{"compound": "MgCd3Se4", "space_group": "C2/m", "system": "+3% uniaxial strain along [100]", "method": "DFT-r2SCAN", "ΔE vs. the undeformed cell [meV atom⁻¹]": 5.342, "axial stress under uniaxial loading (tensile positive) [GPa]": 2.666}
{"compound": "Sr4Ti3O10", "space_group": "I4/mmm", "system": "+1.5% shear strain between [110] and [001]", "method": "rigid-ion Morse (force field)", "ΔE vs. the undeformed cell [meV atom⁻¹]": 0.653, "shear stress τ [GPa]": 1.087}
{"compound": "Sr5CaO6", "space_group": "C2/m", "system": "-1% biaxial strain in the (010) plane", "method": "DFT-PBEsol", "ΔE vs. the undeformed cell [meV atom⁻¹]": 2.227, "average in-plane stress (tensile positive) [GPa]": -2.035}
{"compound": "CaGeO3 wollastonite", "space_group": "P-1", "system": "+2.4% biaxial strain in the (001) plane, other dimensions held", "method": "DFT-r2SCAN", "ΔE vs. the undeformed cell [meV atom⁻¹]": 9.760, "average in-plane stress (tensile positive) [GPa]": 4.660}
{"compound": "CuBi", "space_group": "Pmma", "system": "+2% biaxial strain in the (001) plane", "method": "rev-vdW-DF2", "ΔE vs. the undeformed cell [meV atom⁻¹]": 7.148, "average in-plane stress (tensile positive) [GPa]": 2.587}
{"compound": "elpasolite Cs2KGaF6", "system": "+2% uniaxial strain along [001]", "method": "DFT-PBEsol", "ΔE vs. the undeformed cell [meV atom⁻¹]": 0.996, "axial stress under uniaxial loading (tensile positive) [GPa]": 1.139}
{"compound": "GaAlBi2", "space_group": "Pmm2", "system": "-1.5% biaxial strain in the (001) plane", "method": "PET-OMat-S (machine-learned potential)", "ΔE vs. the undeformed cell [meV atom⁻¹]": 2.643, "average in-plane stress (tensile positive) [GPa]": -0.858}
{"compound": "stannite-type Cu2CdGeTe4", "system": "+1.2% biaxial strain in the (001) plane", "method": "DFT-r2SCAN", "ΔE vs. the undeformed cell [meV atom⁻¹]": 1.468, "average in-plane stress (tensile positive) [GPa]": 0.714}
{"compound": "UCu2P2O10", "space_group": "C2/m", "system": "+3% biaxial strain in the (010) plane, other dimensions held", "method": "SevenNet-0 (machine-learned potential)", "ΔE vs. the undeformed cell [meV atom⁻¹]": 11.38, "average in-plane stress (tensile positive) [GPa]": 4.171}
{"compound": "BaCu2O2", "space_group": "I41/amd", "system": "+1.5% biaxial strain in the (110) plane", "method": "DFT-r2SCAN", "ΔE vs. the undeformed cell [meV atom⁻¹]": 2.279, "average in-plane stress (tensile positive) [GPa]": 1.528}
{"compound": "anatase TiO2", "space_group": "I41/amd", "system": "+0.75% shear strain between [001] and [110]", "method": "MACE-MPA-0 (machine-learned potential)", "ΔE vs. the undeformed cell [meV atom⁻¹]": 0.110, "shear stress τ [GPa]": 0.404}
{"compound": "In2Al2BP5", "space_group": "Cm", "system": "-1.2% biaxial strain in the (010) plane", "method": "GFN1-xTB (tight binding)", "ΔE vs. the undeformed cell [meV atom⁻¹]": 2.590, "average in-plane stress (tensile positive) [GPa]": -1.649}
{"compound": "stannite Cu2ZnGeSe4", "space_group": "I-42m", "system": "+1% biaxial strain in the (100) plane", "method": "DFT-r2SCAN", "ΔE vs. the undeformed cell [meV atom⁻¹]": 1.098, "average in-plane stress (tensile positive) [GPa]": 0.799}
{"compound": "AlSiSb", "space_group": "P3m1", "system": "+3% biaxial strain in the (11-20) plane", "method": "DFT-r2SCAN", "ΔE vs. the undeformed cell [meV atom⁻¹]": 20.08, "average in-plane stress (tensile positive) [GPa]": 3.922}
{"compound": "CdZn5Se4Te2", "space_group": "P31m", "system": "-0.8% biaxial strain in the (0001) plane", "method": "PET-MAD-S 1.6+D3(BJ) (machine-learned potential)", "ΔE vs. the undeformed cell [meV atom⁻¹]": 1.108, "average in-plane stress (tensile positive) [GPa]": -0.895}
{"compound": "FeCo2PtN", "space_group": "P4/mmm", "system": "+2% biaxial strain in the (001) plane", "method": "SevenNet-0 (machine-learned potential)", "ΔE vs. the undeformed cell [meV atom⁻¹]": 8.370, "average in-plane stress (tensile positive) [GPa]": 5.872}
{"compound": "Fe2Pd5", "space_group": "C2/c", "system": "-1.6% uniaxial strain along [010]", "method": "MACE-MPA-0 (machine-learned potential)", "ΔE vs. the undeformed cell [meV atom⁻¹]": 1.826, "axial stress under uniaxial loading (tensile positive) [GPa]": -2.465}
{"compound": "CuSn2As3", "space_group": "Cc", "system": "+1.5% shear strain between [100] and [010]", "method": "PET-OMAD-S (machine-learned potential)", "ΔE vs. the undeformed cell [meV atom⁻¹]": 0.441, "shear stress τ [GPa]": 0.386}
{"compound": "Ga5AlP2As4", "space_group": "Pmm2", "system": "+3.6% shear strain between [010] and [001]", "method": "PET-MAD-S 1.6 (machine-learned potential)", "ΔE vs. the undeformed cell [meV atom⁻¹]": 5.230, "shear stress τ [GPa]": 2.067}
{"compound": "Sb2InSn", "space_group": "P4/mmm", "system": "-2% biaxial strain in the (001) plane", "method": "r2SCAN+D3(BJ)", "remark": "doubtful", "ΔE vs. the undeformed cell [meV atom⁻¹]": 11.64}
{"compound": "Ti3Nb", "space_group": "Pmmn", "system": "+1.5% shear strain between [100] and [010]", "method": "PET-OMat-S (machine-learned potential)", "ΔE vs. the undeformed cell [meV atom⁻¹]": 0.284, "shear stress τ [GPa]": 0.330}
{"compound": "Bi2WO6", "space_group": "Aea2", "system": "-4.5% biaxial strain in the (001) plane", "method": "PET-OMat-S (machine-learned potential)", "ΔE vs. the undeformed cell [meV atom⁻¹]": 37.46, "average in-plane stress (tensile positive) [GPa]": -9.772}
{"compound": "Zr7C3N4", "space_group": "R-3m", "system": "-1.5% uniaxial strain along [11-20], other dimensions held", "method": "PET-MAD-S 1.6 (machine-learned potential)", "ΔE vs. the undeformed cell [meV atom⁻¹]": 3.791, "axial stress under uniaxial loading (tensile positive) [GPa]": -6.401}
{"compound": "Pb4SnSTe4", "space_group": "I4/mmm", "system": "-1.6% uniaxial strain along [001]", "method": "PET-OMAD-S (machine-learned potential)", "ΔE vs. the undeformed cell [meV atom⁻¹]": 3.210, "axial stress under uniaxial loading (tensile positive) [GPa]": -2.109}